{"compound": "rhombohedral Tl2PbMo2O8", "space_group": "R-3m, no. 166", "method": "DFT (PBEsol)", "remark": "doubtful", "average electron effective mass [m_e]": 1.80}